DFT results

1. YTiGe (space group P4/nmm), under biaxial strain of -2.4% in the (001) plane: LDA density of states within about 0.2 eV of the Fermi energy 1.112 states/eV per atom
2. Se (space group Pm-3m): GGA-PBE density of states within about 0.2 eV of the Fermi energy 0.508 states/eV per atom, avg. Fermi velocity v_F 15.72 10⁵ m/s
3. NbMoRuCo (space group Pmmm), -1% biaxial strain in the (100) plane: GGA-PBE density of states within about 0.2 eV of the Fermi energy 1.089 states/eV per atom, avg. Fermi velocity v_F 4.499 10⁵ m/s
4. rock-salt TiN (space group Fm-3m), -1.2% uniaxial strain along [111]: WC density of states within about 0.2 eV of the Fermi energy 0.418 states/eV per atom, avg. Fermi velocity v_F 7.082 10⁵ m/s
5. RuTi2 (space group Fm-3m), at the lattice parameters of CoTi2: r²SCAN density of states within about 0.2 eV of the Fermi energy 1.325 states/eV per atom
6. PtNiSi (space group F-43m): GGA-PBEsol density of states within about 0.2 eV of the Fermi energy 0.539 states/eV per atom, avg. Fermi velocity v_F 5.496 10⁵ m/s
7. V3Co2NiSi3 (space group P3m1): r²SCAN (remark: doubtful: the cell's symmetry or starting geometry may have kept it from a lower structure) density of states within about 0.2 eV of the Fermi energy 0.321 states/eV per atom, DOS spin polarization near E_F 88.18 %, maximum atom-resolved spin moment 0.802 μ_B
8. TmAs (space group Fm-3m), at the lattice parameters of TmSb: r²SCAN (remark: doubtful) density of states within about 0.2 eV of the Fermi energy 2.665 states/eV per atom
9. MnPtAs (space group F-43m), on the lattice of MnPtSb: r²SCAN density of states within about 0.2 eV of the Fermi energy 0.330 states/eV per atom, avg. Fermi velocity v_F 6.867 10⁵ m/s, DOS spin polarization near E_F 39.60 %, maximum atom-resolved spin moment 4.204 μ_B
10. FePtPdNi (space group Pmmm), under biaxial strain of -0.75% in the (010) plane: GGA-PBEsol density of states within about 0.2 eV of the Fermi energy 0.916 states/eV per atom, avg. Fermi velocity v_F 3.128 10⁵ m/s, DOS spin polarization near E_F -55.49 %, maximum atom-resolved spin moment 3.118 μ_B, ΔE vs. the undeformed cell 1.399 meV atom⁻¹, average in-plane stress (tensile positive) -2.238 GPa
11. CoV2Se4 (space group C2/m), ε_[100] = -1%, uniaxial: r²SCAN density of states within about 0.2 eV of the Fermi energy 0.629 states/eV per atom, ΔE vs. the undeformed cell 0.797 meV atom⁻¹, uniaxial stress σ (positive in tension) -1.484 GPa
12. rock-salt NiO, +2% (001) biaxial strain, out-of-plane dimension fixed: GGA-PBEsol (remark: not the ground state) density of states within about 0.2 eV of the Fermi energy 0.832 states/eV per atom, avg. Fermi velocity v_F 3.389 10⁵ m/s, DOS spin polarization near E_F -16.07 %, maximum atom-resolved spin moment 1.127 μ_B, ΔE vs. the undeformed cell 8.182 meV atom⁻¹, average in-plane stress (tensile positive) 7.179 GPa [experiment: unstrained NiO (rock salt, Fm-3m): ordered moment = 2 μB (for Ni)]